DFT results

When hexagonal indium hafnium nitride (InHf3N2) [P63/mmc] (face: (0 0 1)) is calculated with DFT (r2SCAN), the minimum surface energy among terminations of the (001) plane is 1.02 J m⁻² and the work function of the most stable (001) termination is 3.96 eV. We ran DFT (r2SCAN) on the (010) facet of monoclinic strontium titanium oxide (SrTi5O11) [P21/c] and found that its surface energy is 1.1 J m⁻².